* WVS2Te2 (P-6m2): optB86b-vdW average DOS within approximately ±0.2 eV of the Fermi level 0.401 states/eV per atom, spin polarization near E_F -32.32 %, highest spin moment of any atom 0.683 μ_B
* scandium orthoaluminate (I4/mcm), cell parameters taken from YAlO3: DFT-PBE calculated smallest valence-to-conduction band gap at the same k-point 2.459 eV